Computed values

Al5Pt4Mn in P4/mmm, No. 123
functional: DFT-LDA
remark: doubtful: it includes the strain energy of another functional's geometry
formation energy: -0.79 eV/atom

Sn4CGe3 in P3m1, No. 156
functional: SevenNet-l3i5 (machine-learned potential)
bulk modulus: 54 GPa

CaHfN2 in Pmmn
functional: GLLB-SC
calculated smallest direct gap: 3.454 eV

Al3N2Sb in Immm, No. 71
functional: PBEsol+D3
remark: doubtful: it includes the strain energy of another functional's geometry
formation energy: -0.34 eV/atom

Sr2CaSn3O9 in Pm, No. 6
functional: DFT-LDA
hole mass (harmonic mean over directions): 2.453 m_e

MnFe5Al6 in P4/mmm, No. 123
functional: DFT (PBEsol)
volume: 11.8 Å³/atom

LaBiH2I4 in C2/m, No. 12
functional: SOGGA
calculated smallest direct gap: 1.748 eV

BaBiF6 in R-3m, No. 166, pressure: 2 GPa
functional: SevenNet-l3i5 (machine-learned potential)
volume: 16.3 Å³/atom